First-principles data

orthorhombic Hf3Nb3Pd2 (Immm)
functional: DFT-PBEsol
remark: doubtful: the cell and its end members may not have kept one structure
energy of mixing from Nb3Pd and Hf3Pd in the Cmmm structure: 52.57 meV/atom